DFT results

| Formula | System | Theory | Remark | Result |
|---|---|---|---|---|
| clean monoclinic HfO₂(001) | ordered monolayer of the alcohol C4H10O (R-OH → RO* + H*, R = butyl, H* on a surface anion), 2.53 molecules per nm², 2 per cell | rev-vdW-DF2 | not checked against measurements | reaction energy per molecule relative to the uncoated surface and gas-phase molecules (negative = favorable) -2.47 eV; ΔE_rxn per unit area (vs uncoated surface + gas, negative if exothermic) -6.2 eV/nm² |
| clean Ru(0001) | ordered monolayer of the alcohol C12H26O (R-OH → RO* + ½ H2, R = dodecyl), 3.97 molecules per nm², 1 per cell | optB88-vdW on rev-vdW-DF2 geometries | not checked against measurements | reaction energy per molecule relative to the uncoated surface and gas-phase molecules (negative = favorable) -2.15 eV |
| bare TiN(100) surface | ordered monolayer of the phosphonic acid C8H19O3P (R-PO(OH)2 → RPO3H* + ½ H2, R = octyl), 4.48 molecules per nm², 2 per cell | optB88-vdW on rev-vdW-DF2 geometries | not checked against measurements | reaction energy per molecule relative to the uncoated surface and gas-phase molecules (negative = favorable) -4.13 eV |
| clean Cu(111) | ordered monolayer of the carboxylic acid C3H6O2 (R-COOH → RCOO* + ½ H2, R = ethyl), 4.55 molecules per nm², 1 per cell | optB88-vdW on rev-vdW-DF2 geometries | not checked against measurements | reaction energy per molecule relative to the uncoated surface and gas-phase molecules (negative = favorable) -0.93 eV |
| hydroxylated α-Al2O3(0001), with 15.3 bridging OH per nm² | ordered monolayer of the silanetriol C18H40O3Si (O-H* + R-Si(OH)3 → O-Si(OH)2R* + H2O, R = octadecyl), 3.41 molecules per nm², 2 per cell | optB88-vdW on rev-vdW-DF2 geometries | not checked against measurements; the silanes aren't cross-linked | reaction energy per molecule relative to the uncoated surface and gas-phase molecules (negative = favorable) -2.49 eV |